Calculated properties

Formula  Case  Method  Enthalpy relative to the Cm phase [meV atom⁻¹]
HT-clinoenstatite MgSiO3  pressurized to 2.5 GPa  r2SCAN meta-GGA  -344.6